Computed values

KNaTl₂O₂ (potassium sodium thallium oxide) in Cm, monoclinic, (010) surface, 7.1 Å film by HISS (remark: doubtful: it includes the strain energy of another functional's geometry) → γ_surf 0.22 J/m²
intermetallic Mg₅Au₆Ga(001) slab in Immm, orthorhombic, 13.9 Å film by DFT-r2SCAN → γ_surf 0.92 J/m²
CsBr₂ (cesium bromide) in I4/mmm, tetragonal, (110) surface, 6.9 Å film by DFT-PBEsol → γ_surf 0.07 J/m²
InGa2N2As in P3m1, (11-20) surface, 7.1 Å film by SevenNet-l3i5 (machine-learned potential) → γ_surf 0.48 J/m²
Mn2Ni4Zn3 in C2/m, (001) surface, 14.7 Å film by HISS (remark: doubtful: it includes the strain energy of another functional's geometry) → γ_surf 1.59 J/m²
Cs₂RbScF₆ (cesium rubidium scandium fluoride) in Fm3̄m, cubic, (110) surface, 9.9 Å film by DFT-r2SCAN → γ_surf 0.32 J/m²
WFePt2 in P4/mmm, (110) surface, 3.8 Å film by EAM (force field) → γ_surf 2.44 J/m²
intermetallic Pt₃Ag₂(110) slab in I4/mmm, tetragonal, 7.8 Å film by DFT-r2SCAN → γ_surf 1.54 J/m²
intermetallic Hf₂ZrNi(110) slab in P4/mmm, tetragonal, 11.2 Å film by DFT-PBEsol → γ_surf 1.83 J/m²
Hf₄C₂AsS(112̄0) slab in P6̄m2, hexagonal, 5.0 Å film by SevenNet-l3i5 (machine-learned potential) → γ_surf 1.74 J/m²
intermetallic Pu₂Pt(010) slab in Pnma, orthorhombic, 8.2 Å film by DFT-PBEsol → γ_surf 1.19 J/m²
CsICl₆(112̄0) slab in R3̄m, rhombohedral, 5.0 Å film by DFT-PBEsol → γ_surf 0.03 J/m²
TaPd2 in Immm, (010) surface, 3.8 Å film by rev-vdW-DF2 (remark: doubtful: it includes the strain energy of another functional's geometry) → γ_surf 2.60 J/m²
ordered CdS₀.₂Te₀.₈(010) slab in Cm, monoclinic, 6.8 Å film by N12 (remark: doubtful: it includes the strain energy of another functional's geometry) → γ_surf 0.20 J/m²
intermetallic SrIr₂In₂(100) slab in P4/nmm, tetragonal, 6.7 Å film by r²SCAN+rVV10 (remark: doubtful: it includes the strain energy of another functional's geometry) → γ_surf 1.29 J/m²
RbICl(100) slab in P1̄, triclinic, 9.1 Å film by DFT-PBEsol → γ_surf 0.16 J/m²
SnGeTe2 in Cm, (010) surface, 6.4 Å film by DFT-HSE06 (remark: doubtful: it includes the strain energy of another functional's geometry) → γ_surf 0.31 J/m²
intermetallic Hf₂Ni₃Cu₄(001) slab in C2/m, monoclinic, 18.1 Å film by SevenNet-l3i5 (machine-learned potential) → γ_surf 1.53 J/m²
ordered Ta₀.₅Nb₂.₅W(100) slab in I4/mmm, tetragonal, 11.4 Å film by DFT-HSE06 (remark: doubtful: it includes the strain energy of another functional's geometry) → γ_surf 2.62 J/m²
BaLaAu4 in I-4m2, (100) surface, 4.2 Å film by HISS (remark: doubtful: it includes the strain energy of another functional's geometry) → γ_surf 0.75 J/m²
wurtsalt ZrZnN₂(112̄0) slab, 8.2 Å film by r²SCAN+rVV10 → γ_surf 1.87 J/m²
GdP (gadolinium phosphide) in Fm3̄m, cubic, (001) surface, 11.3 Å film by PBEsol+SOC → γ_surf 0.83 J/m²
MoPt3 in Pmmm, (110) surface, 9.0 Å film by EAM (force field) → γ_surf 2.07 J/m²
ordered Cd₀.₅Zn₀.₅O(110) slab in Cmc2₁, orthorhombic, 9.1 Å film by DFT-HSE06 (remark: doubtful: the cells may differ in a second way, such as a distortion that only some of them made, so their differences needn't come from the stated change) → γ_surf 0.76 J/m²
Mg5Y in P4/mmm, (101) surface, 16.7 Å film by DFT-r2SCAN → γ_surf 0.96 J/m²
intermetallic Ta₂MnFe(110) slab in P4/mmm, tetragonal, 6.4 Å film by DFT-PBEsol → γ_surf 2.90 J/m²
intermetallic Y₂Ag₂Sn(100) slab in P4/mbm, tetragonal, 7.6 Å film by DFT-PBEsol → γ_surf 1.17 J/m²
intermetallic Pt₅Ni(101̄0) slab in P6̄2m, hexagonal, 16.3 Å film by DFT-PBEsol → γ_surf 2.19 J/m²
Mo₃InS₃ (molybdenum indium sulfide) in P6₃/m, hexagonal, (0001) surface, 8.8 Å film by SCAN+rVV10 (remark: doubtful: it includes the strain energy of another functional's geometry) → γ_surf 1.13 J/m²
intermetallic Nb₆VPt(100) slab in I4/mmm, tetragonal, 11.4 Å film by optB88-vdW (remark: doubtful: it includes the strain energy of another functional's geometry) → γ_surf 2.38 J/m²
intermetallic Y₃Ir₂AgIn₃(101̄0) slab in P6̄2m, hexagonal, 19.7 Å film by MS0 (remark: doubtful: it includes the strain energy of another functional's geometry) → γ_surf 1.42 J/m²
intermetallic NbW₂Mo₃(100) slab in Cmmm, orthorhombic, 9.0 Å film by mBEEF (remark: doubtful: it includes the strain energy of another functional's geometry) → γ_surf 2.99 J/m²